Simulation summary

1. Pd2MoGe3 (No. 26): r2SCAN mean Bader charge on molybdenum atoms 0.50 e, mean Bader charge on palladium atoms -0.40 e, mean Bader charge on germanium atoms 0.10 e